Simulation summary

Task: estimate the HSE06 result for Cd<sub>3</sub>SnSe<sub>4</sub> in I-42m (remark: doubtful: it includes the strain energy of another functional's geometry).
Answer: E<sub>form</sub> -0.58 eV/atom

Task: estimate the r2SCAN+D3(BJ)-ATM result for MgLa2O4 in Imma.
Answer: E<sub>form</sub> -3.33 eV/atom